First-principles data

r2SCAN+rVV10 predicts that a (0001) slab of CaMg2Sb2 (P-3m1, no. 164) (22.4 Å film) has an EA of 2.64 eV.

r2SCAN+rVV10 predicts that a sheet of GeBiSbTe4 (R3m, no. 160) (1 layer) (remark: doubtful) has an EA of 4.36 eV.

DFT-PBEsol gives a sheet of Sb2Se3 an EA of 4.45 eV.

DFT-PBEsol gives a (11-20) slab of ordered Hg0.4Mg0.6S0.8Se0.2 (R3m, no. 160) (6.2 Å film) an EA of 3.94 eV.

DFT-PBE predicts that the (11-20) surface of PbSb2O6-type CaSb2O6 (P-31m) (5.3 Å film) has an EA of 4.75 eV.

DFT-PBE predicts that a (100) slab of monoclinic lithium sulfate (8.1 Å film) has an EA of 1.52 eV.

DFT-PBE gives a (11-20) slab of MgCdZnTe3 (P3m1, no. 156) (4.5 Å film) an EA of 3.26 eV.

r2SCAN+D3(BJ) gives a sheet of ordered In0.75Ga0.25Se (Pm, no. 6) (2 layers) (remark: doubtful) an EA of 4.31 eV.